Simulation summary

Pt_Hf substitutional defect in amorphous Hf41Si11N48, mean of the per-site values
functional: RPBE on r2SCAN geometries
remark: not checked against measurements; a learned potential made the glass; some hops differ from the host atom's; some hops don't start from their lowest state; some hops end in hardly any well; sites were chosen for an easy hop of the host's atom
activation energy of the vacancy hop relative to Hf's own (barrier difference less binding): 0.04 eV